Task: estimate the r²SCAN+rVV10 result for a surface Ru atom (bonded to 9 Ru, and to 2 C of the adsorbate; 0.1 Å above the adsorbate-free surface's top heavy atom) beside the adsorbed product of the step Cu(acac)2 → Cu(acac)* + acac* on bare Ru(0001) (coverage 0.99 per nm²) (remark: the product may have lower forms).
Answer: length of the shortest ruthenium–ruthenium bond 2.64 angstrom, longest Ru–Ru bond 2.76 angstrom, shortest Ru–C bond length to the adsorbate 2.24 angstrom and max. Ru-C bond length (substrate-adsorbate) 2.38 angstrom